Computed values

formula	space group	system	experimental value	method	result
T-NbYO4	-	under biaxial strain of -1% in the (001) plane	unstrained NbYO4 (fergusonite, tetragonal, I41/a): density 5.7 g/cm³ (natural mineral); unstrained NbYO4 (fergusonite-(Y), scheelite type, I41/a): a = 5.16, c = 10.89 Å	DFT (r2SCAN)	unit-cell edge length a 5.147 angstrom; length of lattice vector c 11.05 angstrom; ρ_calc 5.576 g/cm3; mean NN distance 1.944 angstrom; shortest O–neighbor distance in the first coordination shell 1.870 angstrom; longest O bond length in the first coordination shell 1.870 angstrom
Ru2CuAl6	C2/m	-	-	DFT (r2SCAN)	unit-cell edge length a 8.949 angstrom; b-axis length 3.135 angstrom; length of lattice vector c 9.434 angstrom; ρ_calc 5.726 g/cm3; mean NN distance 2.574 angstrom; lattice parameter β (conventional cell) 110.4 °